When an unsupported (011) nanosheet comprising 12 cationic layers of antipolar Pbca-Hf0.5Zr0.5O2 (indices in the a, b, c = 10.0, 5.2, 5.1 Å setting, Hf/Zr alternating plane by plane, adsorbate-free) is calculated with PBEsol on r²SCAN+rVV10 geometries (remark: not checked against measurements), the surface energy (mean of both faces) is 1.7 J/m2, the energy relative to the bulk monoclinic (P21/c) phase is 365.3 meV per cation, the energy of the crystal that it was cut from relative to the bulk monoclinic (P21/c) phase is 40.9 meV per cation and the magnitude of the difference between its faces' vacuum levels is 0.11 eV.